First-principles data

With r²SCAN, we obtain for cubic ZnPtRhFe [F-43m] an interband ε2 (3 eV) of 19 and an interband ε2 (5 eV) of 7.5.
Calculations on Cu2AgGa2 [Cmmm] with r²SCAN yield an interband ε2 (3 eV) of 11 and an interband ε2 (5 eV) of 5.8.
Calculations on La3Cu2Ag2 [C2/m] with r²SCAN yield an interband ε2 (0.5 eV) of 89, an interband ε2 (0.75 eV) of 64, an interband ε2 (1 eV) of 46, an interband ε2 (1.25 eV) of 30, an interband ε2 (1.5 eV) of 22 and an interband ε2 (2 eV) of 9.7.
Calculations on Y2MgAg6 [C2/m] with r²SCAN yield an interband ε2 (3 eV) of 10 and an interband ε2 (5 eV) of 5.3.